Compound, Space group, System, Theory, Mean nearest-neighbour (NN) spacing [Å], Minimum distance from C to its nearest neighbors [Å], Distance from carbon to the furthest atom in its first coordination sphere [Å]
SiC, Cmmm, "+1.6% biaxial strain in the (001) plane, other dimensions held", r2SCAN+D3(BJ), 1.629, 1.375, 1.375